Simulation summary

1. underdense amorphous InGaZnO₄ of density 4.75 g/cm³, O atom (bonded to 1 In and 2 Ga at 1.81 to 2.08 Å), defect-free, quenched sample 4: r2SCAN meta-GGA (remark: such values missed their lab check; a learned potential made the glass) C_Q(¹⁷O) 4.04 MHz, η_Q 0.16